Calculated properties

| Compound | Symmetry | System | Method | Formation energy of the most stable exchange antisite pair [eV] |
|---|---|---|---|---|
| GaAl2N3 | Cmc21 | elements: metals | r2SCAN | 0.04 |